First-principles data

Compound; Space group; Case; Functional; Remark; Result
SnGe; P6_3mc; (10-10)-oriented surface, 11.2 Å slab, dangling bonds saturated with H; r²SCAN+D3(BJ); doubtful: it includes the strain energy of another functional's geometry; surface energy relative to the bulk and H2 molecules 0.468 J/m²
3C-Ag; -; (001)-oriented surface, t_film = 16.2 Å; PBE+D3; -; density of states within about 0.2 eV of the Fermi level 0.261 states/eV per atom
MoSnPtSe6; R3; 2D sheet, number of layers: 1; r²SCAN+rVV10; doubtful; ionization energy 5.4 eV
Al3Cu3AgPt5; P2/m; V_Cu^0 (next to 4 Al and 8 Pt), calculated in a cell of 24 atoms; DFT (PBEsol); -; density of states within about 0.4 eV of the Fermi level 0.243 states/eV per atom
SnPbSSe; R3m; In_Sn, substituted fraction x = 1/7; DFT (PBEsol); doubtful: it includes the strain energy of another functional's geometry; substitution energy 0.0 eV
α-GaLiO2; R-3m; (11-20)-oriented surface, t_film = 4.3 Å; HSE06@PBE; -; electron affinity 3.0 eV
TiNb2Al9; C2/m; neutral Nb vacancy, 36-atom cell; AM05; -; density of states within about 0.4 eV of the Fermi level 0.301 states/eV per atom
Sn4GeSi7; Pm; H_i^0, calculated in a cell of 24 atoms; AM05; -; calculated gap between filled and empty levels 0.000 eV